Calculated properties

Compound & System & Method & Remark & Result \\
\hline
Hf(HN(CH3)2)(N(CH3)2)(NH2) adsorbed on Hf/N-terminated HfN(100) & - & r2SCAN+rVV10//rev-vdW-DF2 & the same calculation in rev-vdW-DF2 missed its lab check & formation energy relative to Hf(s), CH4(g), NH3(g) and H2(g) 0.19 eV \\
a-InGaZnO (In:Ga:Zn = 2:1:2) & Zn atom (bonded to 4 O; 3.11 Å from the defect) at interstitial H (charge -1; as a hydroxyl; nearest metals Zn at 2.5 Å, In at 2.7 Å, In at 2.8 Å, In at 3.0 Å and Zn at 3.1 Å) & r²SCAN & such values missed their lab check; a learned potential made the glass; metals trap two of the electrons, and in HSE06 such forms are almost never as stable as charge +1; includes a lasting rearrangement of the glass & ⁶⁷Zn quadrupolar coupling constant C_Q -25.8 MHz; electric-field-gradient (EFG) asymmetry η 0.41 \\
first intermediate (IM1) of the aqueous TaO(OH)2-OTaO(OH)2 + HF reaction (Ta–O cleavage, Ta2O5 cluster model) & 4 further explicit waters, etchant at 1 mol/L, a path on which the metal first binds the new group; at this point: with the bond whole and a new group other than water on the metal & B3LYP-D4/C-PCM & - & distance between the central Ta and the leaving O 1.897 Å; new Ta–F bond length 1.979 Å; new bond–leaving group bond angle 164 ° \\
amorphous In-Ga oxide (In:Ga = 1:5) & O atom (of a hydroxyl; neighbours Ga at 1.87 Å (which has 4 O), In at 2.19 Å (5 O); H at 0.999 Å; 1.0 Å from the defect) at interstitial H (charge +1; as a hydroxyl; nearest metals Ga at 2.4 Å, In at 2.6 Å, Ga at 2.7 Å, Ga at 2.9 Å and Ga at 3.0 Å), 1 eV broadening, energy scale calibrated to ZnO's measured peak & r2SCAN with half a core hole & such values missed their lab check; a learned potential made the glass & O K-edge absorption threshold (taken at a cross-section of 0.25 Mb) 533.66 eV; O K-edge absorption centroid position in the 528–548 eV window 540.37 eV; O K-edge XAS peak position (1st of 3 peaks) 535.8 eV; position of the 2nd of 3 oxygen K-edge absorption peaks 541.0 eV; position of the 3rd of 3 oxygen K-edge X-ray absorption peaks 546.0 eV \\